First-principles data

Within HSE06 hybrid DFT, Ti-site Mn in rutile TiO₂ (charge 0, spin 3/2, about D2h symmetry, nucleus: Ti with 6 O at 1.92 to 2.00 Å, 3.56 Å from the atom with the most spin, mean of 4 alike) (remark: hardly checked against measurements for such a metal) is found to have a principal titanium-47 hyperfine parameter closest to zero of -0.15 MHz, an intermediate-magnitude principal value of the ⁴⁷Ti hyperfine tensor of -0.20 MHz, a principal value of A(⁴⁷Ti) with the largest magnitude of -0.54 MHz and a core correction A1c to the isotropic ⁴⁷Ti HFCC of 0.09 MHz.